Computed values

formula	space group	case	functional	remark	result	lab value
Ni<sub>3</sub>RuGe<sub>3</sub>Si	Pm	-2.4% isotropic strain within the (001) plane	DFT-PBE	-	near-Fermi-level density of states (DOS, window half-width ≈ 0.2 eV) 0.268 states/eV per atom; energy difference ΔE with respect to the unstrained lattice 13.06 meV atom⁻¹; mean biaxial stress (tension positive) -6.406 GPa	-
CdSi<sub>2</sub>	R-3m	-	DFT-PBEsol	-	near-Fermi-level density of states (DOS, window half-width ≈ 0.2 eV) 0.315 states/eV per atom	-
Ir<sub>3</sub>Ru<sub>7</sub>	P3m1	-	DFT-PBE	-	near-Fermi-level density of states (DOS, window half-width ≈ 0.2 eV) 0.851 states/eV per atom	-
AlCoTaTi	Pmmm	-	DFT-PBE	-	near-Fermi-level density of states (DOS, window half-width ≈ 0.2 eV) 1.045 states/eV per atom; average v<sub>F</sub> 3.395 10⁵ m/s	-
Sn<sub>2</sub>Au<sub>3</sub>Co<sub>3</sub>	P-6m2	+3% isotropic strain within the (0001) plane	DFT (LDA)	-	near-Fermi-level density of states (DOS, window half-width ≈ 0.2 eV) 1.104 states/eV per atom; near-E<sub>F</sub> spin polarization -49.14 %; highest spin moment of any atom 0.928 μB	-
austenite (Fe)	-	-	DFT-PBE	not the ground state; doubtful	near-Fermi-level density of states (DOS, window half-width ≈ 0.2 eV) 1.558 states/eV per atom; G<sub>Hill</sub> 141.1 GPa; Hill-averaged Young's modulus 337.4 GPa; c<sub>11</sub> 311.0 GPa; c<sub>12</sub> 121.8 GPa; c<sub>44</sub> 184.4 GPa	Young's modulus 120 GPa (austenite (fcc), 1185 K, dynamic technique), C11 154 GPa (γ (fcc), single crystal, 1428 K, adiabatic, approximate), C12 122 GPa (γ (fcc), single crystal, 1428 K, adiabatic, approximate), C44 77 GPa (γ (fcc), single crystal, 1428 K, adiabatic, approximate); Fe (Im-3m): shear modulus 81.6 GPa (293 K, soft)
TiZr	Pm-3m	-	DFT (LDA)	-	near-Fermi-level density of states (DOS, window half-width ≈ 0.2 eV) 2.171 states/eV per atom; average v<sub>F</sub> 3.069 10⁵ m/s	-
SnGeSi	P3m1	+1.2% [0001] uniaxial strain	DFT (r2SCAN)	-	near-Fermi-level density of states (DOS, window half-width ≈ 0.2 eV) 0.020 states/eV per atom; energy difference ΔE with respect to the unstrained lattice 1.422 meV atom⁻¹; σ (uniaxial, tension positive) 1.559 GPa	-
Pt<sub>2</sub>Ir<sub>2</sub>GeSi<sub>3</sub>	Pm	+2% [100] uniaxial strain	DFT-PBEsol	-	near-Fermi-level density of states (DOS, window half-width ≈ 0.2 eV) 0.167 states/eV per atom; energy difference ΔE with respect to the unstrained lattice 5.594 meV atom⁻¹; σ (uniaxial, tension positive) 5.973 GPa	-
Al<sub>3</sub>Ni<sub>5</sub>	Cmmm	-	DFT-PBE	-	near-Fermi-level density of states (DOS, window half-width ≈ 0.2 eV) 0.470 states/eV per atom	-
SnZnS<sub>2</sub>	Pmm2	-	LAK	-	near-Fermi-level density of states (DOS, window half-width ≈ 0.2 eV) 0.173 states/eV per atom; average v<sub>F</sub> 7.447 10⁵ m/s	-
CsCl-type LuHg	Pm-3m	-	WC+SOC	-	near-Fermi-level density of states (DOS, window half-width ≈ 0.2 eV) 0.738 states/eV per atom; average v<sub>F</sub> 4.669 10⁵ m/s	-
MoZrBa<sub>2</sub>O<sub>6</sub>	Fm-3m	-2.4% [111] uniaxial strain	DFT (LDA)	-	near-Fermi-level density of states (DOS, window half-width ≈ 0.2 eV) 0.373 states/eV per atom; energy difference ΔE with respect to the unstrained lattice 5.605 meV atom⁻¹; σ (uniaxial, tension positive) -5.669 GPa	-
TaWCN	Pmm2	+1% biaxial strain in the (001) plane	optB88-vdW	-	near-Fermi-level density of states (DOS, window half-width ≈ 0.2 eV) 0.071 states/eV per atom	-
VTiS<sub>4</sub>	-	free-standing 2D crystal, constrained to the HfVS<sub>4</sub> lattice	r²SCAN+rVV10	-	near-Fermi-level density of states (DOS, window half-width ≈ 0.2 eV) 0.306 states/eV per atom; near-E<sub>F</sub> spin polarization 92.39 %; highest spin moment of any atom 1.231 μB	-
CoMnB<sub>8</sub>	P2/m	-	vdW-DF-cx	-	near-Fermi-level density of states (DOS, window half-width ≈ 0.2 eV) 0.412 states/eV per atom; near-E<sub>F</sub> spin polarization -3.50 %; highest spin moment of any atom 0.538 μB	-
W<sub>3</sub>Nb<sub>2</sub>C<sub>2</sub>N<sub>3</sub>	Pm	+1% isotropic strain within the (010) plane	TPSS	-	near-Fermi-level density of states (DOS, window half-width ≈ 0.2 eV) 0.171 states/eV per atom	-
Cr<sub>2</sub>NbTiC<sub>2</sub>	P4mm	constrained to the TiWCr<sub>2</sub>C<sub>2</sub> lattice	DFT-PBEsol	-	near-Fermi-level density of states (DOS, window half-width ≈ 0.2 eV) 0.414 states/eV per atom	-
PtCoFe<sub>6</sub>	P4/mmm	-3% [110] uniaxial strain	DFT-PBE	-	near-Fermi-level density of states (DOS, window half-width ≈ 0.2 eV) 0.629 states/eV per atom; near-E<sub>F</sub> spin polarization -46.13 %; highest spin moment of any atom 2.737 μB; energy difference ΔE with respect to the unstrained lattice 5.183 meV atom⁻¹; σ (uniaxial, tension positive) -4.507 GPa	-
Fe<sub>2</sub>PCl	P4mm	-	r²SCAN+rVV10	-	near-Fermi-level density of states (DOS, window half-width ≈ 0.2 eV) 0.524 states/eV per atom; average v<sub>F</sub> 3.205 10⁵ m/s; near-E<sub>F</sub> spin polarization 5.33 %; highest spin moment of any atom 2.586 μB	-
In<sub>2</sub>NP	P4/mmm	-	DFT-PBE	-	near-Fermi-level density of states (DOS, window half-width ≈ 0.2 eV) 0.395 states/eV per atom; average v<sub>F</sub> 5.006 10⁵ m/s	-
ZnCu<sub>3</sub>O<sub>4</sub>	Imm2	-	DFT-PBE	-	near-Fermi-level density of states (DOS, window half-width ≈ 0.2 eV) 0.542 states/eV per atom; near-E<sub>F</sub> spin polarization -17.07 %; highest spin moment of any atom 0.551 μB	-
Pt<sub>2</sub>Co<sub>3</sub>W<sub>5</sub>	P4/mmm	-	DFT-PBE	-	near-Fermi-level density of states (DOS, window half-width ≈ 0.2 eV) 0.673 states/eV per atom	-
YCuCoP2	I-4m2	-4.5% uniaxial strain along [001], other dimensions held	rSCAN	-	near-Fermi-level density of states (DOS, window half-width ≈ 0.2 eV) 0.319 states/eV per atom	-
Heusler MnFe2Al	Fm-3m	-	DFT (LDA)	not the ground state	near-Fermi-level density of states (DOS, window half-width ≈ 0.2 eV) 0.732 states/eV per atom; average v<sub>F</sub> 1.030 10⁵ m/s; near-E<sub>F</sub> spin polarization 83.03 %; highest spin moment of any atom 1.936 μB	-
TiScO3	P3m1	at 5 GPa	DFT-PBE	-	near-Fermi-level density of states (DOS, window half-width ≈ 0.2 eV) 0.408 states/eV per atom; near-E<sub>F</sub> spin polarization 96.45 %; highest spin moment of any atom 0.843 μB	-
Mo<sub>2</sub>W<sub>5</sub>Ta	Pm	+2% isotropic strain within the (010) plane	optB86b-vdW	-	near-Fermi-level density of states (DOS, window half-width ≈ 0.2 eV) 0.444 states/eV per atom	-
PdPt<sub>3</sub>GeSi<sub>3</sub>	Pm	-1.5% isotropic strain within the (100) plane	revTPSS	-	near-Fermi-level density of states (DOS, window half-width ≈ 0.2 eV) 0.247 states/eV per atom	-
Al<sub>6</sub>TaTi	Cmmm	-1% isotropic strain within the (001) plane	DFT-PBEsol	-	near-Fermi-level density of states (DOS, window half-width ≈ 0.2 eV) 0.294 states/eV per atom; energy difference ΔE with respect to the unstrained lattice 3.375 meV atom⁻¹; mean biaxial stress (tension positive) -3.439 GPa	-
Ge-II	-	-	DFT (r2SCAN)	-	near-Fermi-level density of states (DOS, window half-width ≈ 0.2 eV) 0.362 states/eV per atom; average v<sub>F</sub> 14.42 10⁵ m/s	-
delta-CuTi	-	-	vdW-DF-cx	-	near-Fermi-level density of states (DOS, window half-width ≈ 0.2 eV) 1.243 states/eV per atom; average v<sub>F</sub> 3.810 10⁵ m/s	-
Pd3Cu	Cmmm	-	PW91	-	near-Fermi-level density of states (DOS, window half-width ≈ 0.2 eV) 1.081 states/eV per atom; average v<sub>F</sub> 3.394 10⁵ m/s	-